{"compound": "gas-phase protolysis Rh(acac)(cod) + HN(CH3)2 → Rh(N(CH3)2)(cod) + Hacac", "system": "Hacac: acetylacetone (enol), acac: acetylacetonate, cod: 1,5-cyclooctadiene", "method": "ωB97M-V//ωB97X-D3(BJ)", "remark": "this method missed its lab check on transition metals' reaction enthalpies", "heat of reaction ΔH at 298 K [kJ mol⁻¹]": 161.0, "reaction Gibbs free energy (T = 100 °C, p = 1 bar) [kJ mol⁻¹]": 151.8, "reaction Gibbs free energy (T = 200 °C, p = 1 bar) [kJ mol⁻¹]": 149.2, "reaction Gibbs free energy (T = 300 °C, p = 1 bar) [kJ mol⁻¹]": 146.6, "reaction Gibbs free energy (T = 400 °C, p = 1 bar) [kJ mol⁻¹]": 143.8}
{"compound": "gas-phase oxidative addition of SiH2Cl2 at Ir(hfac)(CO)2 to form Ir(SiH2Cl)(hfac)Cl(CO)2", "system": "hfac: hexafluoroacetylacetonate", "method": "r2SCAN-D4//ωB97X-D3(BJ)", "remark": "the same calculation in ωB97M-V missed its lab check on transition metals' reaction enthalpies", "heat of reaction ΔH at 298 K [kJ mol⁻¹]": -6.2}
{"compound": "gas-phase reaction between Al(C2H5)3 and atomic O yielding Al(C2H4)(C2H5)2 and OH by abstraction", "method": "PW6B95-D3(BJ)//ωB97X-D3(BJ)", "heat of reaction ΔH at 298 K [kJ mol⁻¹]": -77.9}
{"compound": "the gas-phase protolysis TaBr5 + HN(CH3)2 → Ta(N(CH3)2)Br4 + HBr", "method": "PBE0-D3(BJ)//ωB97X-D3(BJ)", "remark": "the same calculation in ωB97M-V missed its lab check on transition metals' reaction enthalpies", "heat of reaction ΔH at 298 K [kJ mol⁻¹]": 2.6}
{"compound": "gas-phase reaction of Sb(N(CH3)2)3 with HCOOH to form Sb(N(CH3)2)2(HCOO) and HN(CH3)2", "method": "ωB97M-V//ωB97X-D3(BJ)", "heat of reaction ΔH at 298 K [kJ mol⁻¹]": -52.3, "reaction Gibbs free energy (T = 100 °C, p = 1 bar) [kJ mol⁻¹]": -55.3, "reaction Gibbs free energy (T = 200 °C, p = 1 bar) [kJ mol⁻¹]": -56.2, "reaction Gibbs free energy (T = 300 °C, p = 1 bar) [kJ mol⁻¹]": -57.2, "reaction Gibbs free energy (T = 400 °C, p = 1 bar) [kJ mol⁻¹]": -58.1}
{"compound": "vapor-phase ligand metathesis of TaH3Br2 with AlH3 giving TaH4Br and AlH2Br", "method": "PW6B95-D3(BJ)//ωB97X-D3(BJ)", "remark": "not checked against measurements", "heat of reaction ΔH at 298 K [kJ mol⁻¹]": 45.5}
{"compound": "the gas-phase insertion WBr5 + SiHCl → W(SiHBrCl)Br4", "method": "ωB97M-V//ωB97X-D3(BJ)", "remark": "this method missed its lab check on transition metals' reaction enthalpies; strong spin-orbit coupling is left out; the bond is only partly broken in the product", "heat of reaction ΔH at 298 K [kJ mol⁻¹]": -221.9, "reaction Gibbs free energy (T = 100 °C, p = 1 bar) [kJ mol⁻¹]": -154.8, "reaction Gibbs free energy (T = 200 °C, p = 1 bar) [kJ mol⁻¹]": -136.3, "reaction Gibbs free energy (T = 300 °C, p = 1 bar) [kJ mol⁻¹]": -117.7, "reaction Gibbs free energy (T = 400 °C, p = 1 bar) [kJ mol⁻¹]": -99.3}
{"compound": "the gas-phase oxidative addition NbHCp2 + HCl → NbH2Cp2Cl", "method": "PBE0-D3(BJ)//ωB97X-D3(BJ)", "remark": "the same calculation in ωB97M-V missed its lab check on transition metals' reaction enthalpies; the path may end in a higher isomer of the product", "heat of reaction ΔH at 298 K [kJ mol⁻¹]": -154.7}
{"compound": "the gas-phase protolysis Si(CH3)3(N(CH3)2) + CH3CH2OH → Si(CH3)2(N(CH3)2)(OCH2CH3) + CH4", "method": "CCSD(T)//ωB97X-D3(BJ)", "heat of reaction ΔH at 298 K [kJ mol⁻¹]": -122.0}
{"compound": "vapor-phase ligand metathesis of Ir(CH3)F5 with Al(CH3)3 giving Ir(CH3)2F4 and Al(CH3)2F", "method": "PBE0-D3(BJ)//ωB97X-D3(BJ)", "remark": "not checked against measurements; strong spin-orbit coupling is left out", "heat of reaction ΔH at 298 K [kJ mol⁻¹]": -274.2}
{"compound": "gas-phase reaction SiHClI2 + HI → SiHI3 + HCl", "method": "ωB97M-V//ωB97X-D3(BJ)", "heat of reaction ΔH at 298 K [kJ mol⁻¹]": 16.1, "reaction Gibbs free energy (T = 100 °C, p = 1 bar) [kJ mol⁻¹]": 20.9, "reaction Gibbs free energy (T = 200 °C, p = 1 bar) [kJ mol⁻¹]": 22.5, "reaction Gibbs free energy (T = 300 °C, p = 1 bar) [kJ mol⁻¹]": 24.1, "reaction Gibbs free energy (T = 400 °C, p = 1 bar) [kJ mol⁻¹]": 25.8}
{"compound": "vapor-phase ligand metathesis of RuCl4 with SiH2Cl2 giving RuHCl3 and SiHCl3", "method": "ωB97M-V//ωB97X-D3(BJ)", "remark": "not checked against measurements; a ground state's spin is unsure", "heat of reaction ΔH at 298 K [kJ mol⁻¹]": -81.4, "reaction Gibbs free energy (T = 100 °C, p = 1 bar) [kJ mol⁻¹]": -83.5, "reaction Gibbs free energy (T = 200 °C, p = 1 bar) [kJ mol⁻¹]": -84.6, "reaction Gibbs free energy (T = 300 °C, p = 1 bar) [kJ mol⁻¹]": -85.7, "reaction Gibbs free energy (T = 400 °C, p = 1 bar) [kJ mol⁻¹]": -86.9}
{"compound": "gas-phase reaction BF(CH3)2 + HF → BF2CH3 + CH4", "method": "PW6B95-D3(BJ)//ωB97X-D3(BJ)", "heat of reaction ΔH at 298 K [kJ mol⁻¹]": -155.7}
{"compound": "gas-phase ligand exchange NbCp(CO)4 + AlH3 → NbH(CO)4 + AlH2Cp", "method": "PBE0-D3(BJ)//ωB97X-D3(BJ)", "remark": "not checked against measurements", "heat of reaction ΔH at 298 K [kJ mol⁻¹]": 219.2}
{"compound": "bimolecular oxidative-addition reaction between Ru(CH2CHCH2)2(g) and NH3(g) producing RuH(CH2CHCH2)2(NH2)(g)", "method": "ωB97M-V//ωB97X-D3(BJ)", "remark": "this method missed its lab check on transition metals' reaction enthalpies", "heat of reaction ΔH at 298 K [kJ mol⁻¹]": -35.9, "reaction Gibbs free energy (T = 100 °C, p = 1 bar) [kJ mol⁻¹]": 23.5, "reaction Gibbs free energy (T = 200 °C, p = 1 bar) [kJ mol⁻¹]": 39.4, "reaction Gibbs free energy (T = 300 °C, p = 1 bar) [kJ mol⁻¹]": 55.1, "reaction Gibbs free energy (T = 400 °C, p = 1 bar) [kJ mol⁻¹]": 70.6}
{"compound": "the gas-phase protolysis W(CH3)5(OH) + H2O → W(CH3)4(OH)2 + CH4", "method": "PBE0-D3(BJ)//ωB97X-D3(BJ)", "remark": "the same calculation in ωB97M-V missed its lab check on transition metals' reaction enthalpies", "heat of reaction ΔH at 298 K [kJ mol⁻¹]": -122.6}
{"compound": "gas-phase protolysis Pt(CH3)2Cp(OH) + H2O → Pt(CH3)Cp(OH)2 + CH4", "method": "PW6B95-D3(BJ)//ωB97X-D3(BJ)", "remark": "the same calculation in ωB97M-V missed its lab check on transition metals' reaction enthalpies", "heat of reaction ΔH at 298 K [kJ mol⁻¹]": 26.4}
{"compound": "the gas-phase oxidative addition TaHCp2 + HBr → TaH2Cp2Br", "method": "r2SCAN-D4//ωB97X-D3(BJ)", "remark": "the same calculation in ωB97M-V missed its lab check on transition metals' reaction enthalpies; strong spin-orbit coupling is left out", "heat of reaction ΔH at 298 K [kJ mol⁻¹]": -203.9}
{"compound": "gas-phase addition MoO2Br2 + SiH3N(CH3)2 → MoO(N(CH3)2)(SiH3O)Br2", "method": "PBE0-D3(BJ)//ωB97X-D3(BJ)", "remark": "not checked against measurements", "heat of reaction ΔH at 298 K [kJ mol⁻¹]": -87.5}
{"compound": "gas-phase protonolysis SnCl2 + (CH3)3CNH2 → Sn((CH3)3CNH)Cl + HCl", "method": "CCSD(T)//ωB97X-D3(BJ)", "heat of reaction ΔH at 298 K [kJ mol⁻¹]": 61.5}
{"compound": "vapor-phase ligand metathesis of SiH3N(CH3)2 with BBr3 giving SiH2BrN(CH3)2 and BHBr2", "method": "ωB97M-V//ωB97X-D3(BJ)", "remark": "not checked against measurements", "heat of reaction ΔH at 298 K [kJ mol⁻¹]": -48.9, "reaction Gibbs free energy (T = 100 °C, p = 1 bar) [kJ mol⁻¹]": -49.9, "reaction Gibbs free energy (T = 200 °C, p = 1 bar) [kJ mol⁻¹]": -49.7, "reaction Gibbs free energy (T = 300 °C, p = 1 bar) [kJ mol⁻¹]": -49.4, "reaction Gibbs free energy (T = 400 °C, p = 1 bar) [kJ mol⁻¹]": -49.0}
{"compound": "gas-phase abstraction Rh(EtCp)(chd) + Br → Rh(cyclo[C(CHCH3)CHCHCHCH])(chd) + HBr", "system": "chd: 1,3-cyclohexadiene", "method": "ωB97M-V//ωB97X-D3(BJ)", "remark": "this method missed its lab check on transition metals' reaction enthalpies", "heat of reaction ΔH at 298 K [kJ mol⁻¹]": 15.5, "reaction Gibbs free energy (T = 100 °C, p = 1 bar) [kJ mol⁻¹]": -0.6, "reaction Gibbs free energy (T = 200 °C, p = 1 bar) [kJ mol⁻¹]": -4.9, "reaction Gibbs free energy (T = 300 °C, p = 1 bar) [kJ mol⁻¹]": -9.3, "reaction Gibbs free energy (T = 400 °C, p = 1 bar) [kJ mol⁻¹]": -13.7}
{"compound": "the gas-phase protolysis Hf(N(CH3)2)4 + H2O2 → Hf(N(CH3)2)3(OOH) + HN(CH3)2", "method": "PW6B95-D3(BJ)//ωB97X-D3(BJ)", "remark": "the same calculation in ωB97M-V missed its lab check on transition metals' reaction enthalpies", "heat of reaction ΔH at 298 K [kJ mol⁻¹]": -79.6}
{"compound": "gas-phase protolysis TaH3Cp2 + CH3CH2OH → TaH2(CH3CH2O)Cp2 + H2", "method": "PBE0-D3(BJ)//ωB97X-D3(BJ)", "remark": "the same calculation in ωB97M-V missed its lab check on transition metals' reaction enthalpies", "heat of reaction ΔH at 298 K [kJ mol⁻¹]": -12.4}